Calculated properties

PoF4 [I4_1/amd, #141] | r2SCAN meta-GGA | mean Po Bader volume: 13.5 Å^3 | mean F Bader volume: 14.4 Å^3
BeB2H6 [Ibam, #72] | r2SCAN+rVV10 | m_h* along b: 0.66 m_0 | m*_h,a: 5.2 m_0 | hole effective mass along the c axis: 9.2 m_0